{"formula": "In4GaPAs4", "sg": "Cm", "case": "Sb substituting for As (site 4 of 4), 25% Sb", "xc": "PBEsol+D3", "remark": "doubtful: the k-points may have missed a band edge, or a crossing of bands", "computed gap between filled and empty levels [eV]": 0.025}